Computed values

tetragonal strontium titanium trioxide, oxygen–strontium divacancy (v_O–v_Sr), charge +1, spin 1/2, on the O site with 4 Sr and 2 Ti at a mean 2.49 Å, about C1 symmetry, nucleus: O with 2 Ti at 1.87 to 1.94 Å and 3 Sr at 2.77 to 2.84 Å, 2.68 Å from the atom with the most spin by PBEsol on HSE06 geometries (remark: this charge is never the stable one; some of the distortion may be the host's own) => isotropic ¹⁷O hyperfine coupling a -1.90 MHz, axial ¹⁷O hyperfine coupling b (A∥ = a + 2b) -4.71 MHz, quadrupole coupling eQVzz/h of ¹⁷O -0.74 MHz, net spin on the atom (in its Voronoi cell) 0.028 electrons
(Mg, Hf)-codoped w-AlN with Mg on 8.33% and Hf on 8.33% of cation sites, (0001) film, equibiaxial strain +2%, one SQS realization, cell contents Al₄₀Mg₄Hf₄N₄₈ by PBEsol (remark: the same calculation in r2SCAN+rVV10 missed its lab check) => electromechanical coupling kt² 21.4 %
IrAl in Pm-3m, free-standing 0.64 nm thick (110) film, 3 atomic layers by RPBE on rescaled r²SCAN geometries => density of states at the Fermi level 0.575 states/(eV atom)
amorphous AlF₃ model, reaction Al* + F* + H(Me2amd)(g) → Al(Me2amd)* + HF(g) (Me2amd = N,N'-dimethylacetamidinate) at a top Al atom (originally bonded to 5 F), lateral cell area of 1.39 nm² by rev-vdW-DF2//r²SCAN+rVV10 (remark: not checked against measurements; one site of one small amorphous model) => reaction energy of the ligand's uptake 0.01 eV
bare Mo(110) slab, reaction C6H5* + H2 → C6H6 + H* at a full inhibitor layer of benzenethiol (bound by PhSH → C6H5* + S* + ½ H2; 2.0 per nm²), lateral cell area: 1.54 nm² by RPBE//r²SCAN+rVV10 (remark: r2SCAN+rVV10 missed its lab check on layers' densities and losses) => reaction energy (from the separated reactants to the adsorbed products) -1.46 eV, reaction energy (from the separated reactants to the separated products) -1.15 eV, desorption energy of the gaseous product 0.31 eV
SiOCH model surface of methylated a-SiO₂ (2.8 Si-CH₃/nm², 1.4 OH/nm²), N,N-dimethylaniline adsorbed, 1.45 nm² slab cell, gas phase at 10 Pa by transition-state theory on optB88-vdW//r²SCAN+rVV10 (remark: not checked against measurements; one patch of a glass that a learned potential made; the slab may have a lower form) => log10 of the equilibrium fractional coverage by the intact molecule, ignoring reactions (250 °C) -4.3
nitrogen incorporated in place of oxygen in an amorphous In-Zn-O network (In-to-Zn ratio of 5 to 1), charge -1, as a nitride ion, with N bonded to Zn at 1.93 Å, In at 2.24 Å, In at 2.34 Å, In at 2.36 Å, In at 2.39 Å by r2SCAN (remark: a learned potential made the glass) => highest harmonic wavenumber of the defect's atoms, with the host held 565 cm-1, Bader charge of that N -1.54 e
amorphous Ga-Zn oxide (Ga:Zn = 1:5), O atom (neighbours Zn at 1.92 Å (which has 3 O), Zn at 1.95 Å (4 O), Zn at 2.01 Å (4 O), Zn at 2.20 Å (4 O)), defect-free, quenched sample 2 by HSE06 ΔSCF on r²SCAN geometries (remark: not checked against measurements; a learned potential made the glass) => core-level O 1s binding-energy shift (relative to its element's mean in the defect-free film) 0.32 eV